First-principles data

Formula; Case; Functional; Remark; Result
near-interface Ga dangling bond with three N back-bonds at SiO2 on both polar faces of Al0.25Ga0.75N; 0.6 Å into the Al0.25Ga0.75N from interface 1, the metal face, (0001), of Al0.25Ga0.75N against SiO2, total charge 0, reaction: among the atoms of Ga-H + H′2, a step that breaks Ga-H and H-H and forms Ga-O and H-H; r²SCAN + harmonic transition-state theory; "one path at one site in one model; a more direct path may be much lower; the H2 is bound to the site; only H's modes are counted; no tunnelling; not checked against measurements"; "hydrogen/deuterium rate ratio of the forward reaction at 125 °C 2.3; hydrogen/deuterium rate ratio of the forward reaction at 400 °C 2.0"
a Ge dangling bond (backed by two Ge and one Si) near the interface of SiO2 on relaxed Si0.25Ge0.75(001); 0.5 Å into the Si0.25Ge0.75 from interface 2, total charge 0, reaction: Ge-H → bare Ge + H on a nearby anion; r²SCAN + harmonic transition-state theory; "one path at one site in one model; only H's modes are counted; no tunnelling; the same calculation in HSE06 missed its lab check"; "hydrogen/deuterium rate ratio of the forward reaction at 125 °C 2.3; hydrogen/deuterium rate ratio of the forward reaction at 400 °C 1.8; k_H/k_D for the reverse reaction at 125 °C 5.3; k_H/k_D for the reverse reaction at 400 °C 2.9"
regular Ge-O bond near the GeO2/Ge(001) interface; 1.4 Å into the amorphous GeO2 from interface 1, total charge 0, reaction: among the atoms of Ge-O + H2O, a step that breaks Ge-O and O-H and forms Ge-O and O-H; r²SCAN + harmonic transition-state theory; "one path at one site in one model; a more direct path may be much lower; more than one step, with one saddle converged; only H's modes are counted; no tunnelling; not checked against measurements"; "hydrogen/deuterium rate ratio of the forward reaction at 125 °C 3.9; hydrogen/deuterium rate ratio of the forward reaction at 400 °C 2.4; k_H/k_D for the reverse reaction at 125 °C 3.4; k_H/k_D for the reverse reaction at 400 °C 2.3"
In dangling bond with two P and one O back bonds near the interface between Al2O3 and In-terminated InP(001); 0.5 Å into the InP from interface 1, the upper cation-terminated (001) face of InP against Al2O3, total charge 0, reaction: In-H → bare In + H in a nearby bond; r²SCAN + harmonic transition-state theory; "one path at one site in one model; the bonds that change differ from those named; only H's modes are counted; no tunnelling; not checked against measurements"; "hydrogen/deuterium rate ratio of the forward reaction at 125 °C 1.7; hydrogen/deuterium rate ratio of the forward reaction at 400 °C 1.5; k_H/k_D for the reverse reaction at 125 °C 2.2; k_H/k_D for the reverse reaction at 400 °C 1.8"